Calculated properties

At the rev-vdW-DF2//r2SCAN+rVV10 level, the reaction BH3(g) → BH2* + H* (dissociative adsorption) at the two atoms of one dimer (bare Si and bare Si) on clean Si(001)-(2×1) with one P atom in the nearest equivalent top-layer site not bonded to the reaction site (2.36 nm² cell) (remark: not checked against measurements) shows a ΔE_ads before reaction (negative if bound) of -1.98 eV and an energy of the product relative to the separated reactants of -1.98 eV. According to ωB97M-V/SMD//B3LYP-D4 with 12 explicit outer waters, the aqueous-phase deprotonation reaction [VO(OH)(H₂O)₄]²⁺ → [VO₂(H₂O)₄]⁺ + H⁺ (remark: this method missed its lab check; the method's mean absolute error on like measurements is 1.6 log units) has a pK_a at 25 °C of -3.2 and a ΔG° of reaction at 25 °C of -18.0 kJ/mol. At the rev-vdW-DF2 with HSE06 band edges level, Arᵢ in GeSi₃ (space group P-4m2) (an ordered alloy, with the pure elements as reservoirs) (remark: a lower state may be missing; not checked against measurements) shows a ΔHf (EF = E_VBM + Eg/2) of 5.51 eV and a thermodynamically stable charge state at EF = E_VBM + Eg/2 of 0.00 e. According to DD-r2SCAN, Cu_Si in 4H-SiC (space group P6₃mc) (in its lowest form at each charge) (remark: not checked against measurements) has a relaxation volume (charge state -1, electron reservoir at the VBM) of 3.8 Å3, a V_rel (q = -1, EF = CBM) of 3.3 Å3, a strain derivative of the defect formation energy, dE_f/dε, for biaxial tension in the (001) plane, q = -1, EF at the VBM of 0 meV/% and a formation energy strain slope, uniaxial tension ∥ [100], q = -1, EF − E_VBM = 0 of 0 meV/%. According to r2SCAN molecular dynamics, the recoil ejection of CuF from the surface of F/Cu(111) at a coverage of 1.5 atoms/nm² (kick along the outward normal to the group CuF as a whole with ligands that it shared with its neighbours, which has 9 Cu-Cu and 2 F-Cu bonds to the surface and whose Cu lies 1.40 Å below the highest atom, 0.66 nm² cell at 0 K, one trajectory after a recoil of 5.423 eV) (remark: may be off, as the trajectory didn't conserve energy well) has an atomic-sphere magnetic moment of the CuF group at t = 144.79 fs of 0.00 μB. At the PBE0-D3(BJ)//ωB97X-D3(BJ) level, dissociative electron attachment to gas-phase Mg(SH)₂ forming SH⁻ and Mg(SH) (remark: not checked against measurements) shows a 0 K thermochemical limit for the reaction of 1.25 eV. At the PBEsol on r2SCAN geometries level, an extra Ca atom in fluorosilicate glass (SiOF) with 7% F (Fermi level at mid-gap) (remark: not checked against measurements; the glass is a bond-switching model) shows a stable charge state q of 2 e. According to r2SCAN+rVV10, Ce-alloyed polar Pca2₁ ZrO₂ with Ce on 9.38% of cation sites (stress-free, one quasi-random Zr29Ce3O64 cell) has a calculated density of 6.130 g/cc and an effective polar-mode frequency of 291 cm-1.